compound & symmetry & case & method & result & expt. \\
\hline
Li5 Sb4 & I4/mmm & - & r2SCAN+rVV10 & mass density 4.66 g/cm^3; energy relative to competing phases 105 meV/atom; E_coh 2.58 eV per atom; DOS(EF) 0.23 per eV per atom & - \\
Nb1 Pd1 Si1 & Pnma & - & r2SCAN+rVV10, for the best-conducting or the mean polarisation & lowest plasmon energy (best-conducting or mean polarization) 20.66 eV & - \\
Cd1 Pb1 Pd3 Tl1 & P-6m2 & - & DFT-r2SCAN & mass density 10.95 g/cm^3; energy relative to competing phases 53 meV/atom; E_coh 3.32 eV per atom; DOS(EF) 0.54 per eV per atom & - \\
ScCuSn & P63mc & - & r2SCAN+rVV10 & magnetization M 0.0 μ_B/atom & - \\
BeAlF5 & C2/c & - & r2SCAN+rVV10 & E_form -3.7 eV per atom & - \\
Ba1 P2 Zn2 & P-3m1 & - & DFT-r2SCAN & calculated band gap Eg 0.9 eV & - \\
Ba3 I1 N4 Re1 & P21/m & - & r2SCAN+rVV10 & mass density 6.11 g/cm^3; energy relative to competing phases -137 meV/atom; E_coh 5.19 eV per atom & - \\
F3 Ga1 H3 N1 & Aem2 & - & at 1064 nm, r2SCAN carried to HSE06's gap by Miller's rule & largest second-harmonic d coefficient for all-parallel polarisations at a fundamental wavelength of 1064 nm 0.42 pm/V; powder SHG coefficient at 1064 nm 0.34 pm/V; phase-matched figure of merit d_eff²/n³ at 1064 nm 0.00 pm²/V²; largest phase-matchable effective SHG coefficient at 1064 nm 0.00 pm/V & - \\
Ba1 Mg1 O6 Ta2 & R3 & - & DFT-r2SCAN & mass density 8.10 g/cm^3; energy relative to competing phases 279 meV/atom; E_coh 6.50 eV per atom; DOS(EF) 0.32 per eV per atom & - \\
lead tetraborate (PbB4O7) & Pmn21 & - & DFT-r2SCAN & E_form -2.4 eV per atom & formation enthalpy -683 kcal/mol (polycrystal, 298 K, solution calorimetry) \\
Cu3PS4 & I-42m & - & DFT-HSE06 & calculated band gap Eg 2.1 eV & - \\
Cu1 In3 S6 Tl2 & R3m & - & DFT-r2SCAN & average volume per atom 23 Å³ per atom & - \\
2H-molybdenum diselenide & - & - & r2SCAN+D4 & energy barrier for interlayer sliding 2.30 meV Å⁻²; barrier height for layer gliding (at the higher-barrier gap where there are two) 2.30 meV Å⁻² & - \\
cubic calcium metasilicate perovskite & - & - & DFT-r2SCAN & volume-normalised total infrared band strength in the range 770–1250 cm⁻¹ 0.00 km/mol per Å³ & - \\
Al5 Au4 Zn3 & P-42m & - & r2SCAN, for the best-conducting or the mean polarisation & lowest plasmon energy (best-conducting or mean polarization) 8.91 eV & - \\
In1 Pd1 Th1 & P-62m & - & DFT-r2SCAN & E_form -0.8 eV per atom & - \\
Nb1 O6 Rb2 Sb1 & P21/m & - & DFT-r2SCAN & average volume per atom 19 Å³ per atom & - \\
cubic Rb2TiF6 & Fm-3m & - & G₀W₀@r2SCAN (with r2SCAN's spin-orbit coupling added) & calculated min. direct gap (G0W0, incl. SOC) 9.73 eV; calculated Eg,dir − Eg (G0W0+SOC) 0.02 eV & - \\
Cu1 Li3 N2 Sr1 & Imma & temperature: 300 & Boltzmann equation in PET-MAD, on a structure that the potential relaxed and DFT didn't & direction-averaged lattice thermal conductivity at 300 K from the phonon BTE with a machine-learning interatomic potential 8.73 W/(m·K); largest principal value of the lattice thermal conductivity tensor at 300 K (machine learning interatomic potential, phonon BTE) 16.46 W/(m·K); phonon thermal conductivity κph in the direction where it is lowest, from the Boltzmann equation with an ML potential at 300 K 2.71 W/(m·K); max/min LTC anisotropy at 300 K (MLIP-BTE) 6.09; average isotopically pure lattice thermal conductivity at 300 K (BTE, machine-learning potential) 9.21 W/(m·K); average phonon linewidth as a percentage of frequency at 300 K from a BTE calculation with a machine learning potential (MLP) 2.0 % & - \\
In1 Li2 Pb2 & I4/mmm & - & PBEsol with the coupling to phonons & Sommerfeld coefficient 6.97 mJ/(mol K²) & - \\
Dy1 Sn1 Zn1 & P63/mmc & - & DFT-PBEsol & mean linear thermal expansion coefficient at 300 K (full QHA, PBEsol) 13.4 ppm/°C; fraction of the positive contribution to thermal expansion canceled by modes with negative Grüneisen parameters at 300 K (PBEsol) 0.0 % & - \\
Cu1 Ge2 Li1 Mn1 & P4/nmm & - & DFT-r2SCAN & magnetization M 0.0 μ_B/atom & - \\
Ga1 Zr2 & P63/mmc & - & r2SCAN, from the Fermi surface & average plasma frequency 4.09 eV & - \\
Ba2 Ca1 La1 Sb3 & Cc & - & Boltzmann equation in r2SCAN+rVV10 & average lattice thermal conductivity at 300 K from the Boltzmann transport equation with r2SCAN 1.13 W/(m·K); lowest directional κL at 300 K (r2SCAN, phonon BTE) 1.06 W/(m·K); wave-like tunneling fraction of the lattice thermal conductivity at 300 K from r2SCAN with van der Waals corrections 12 %; mean phonon Γ/ω (r2SCAN+vdW, 300 K) 1.8 %; lattice thermal conductivity anisotropy ratio κ_max/κ_min at 300 K (BTE, r2SCAN) 1.15 & - \\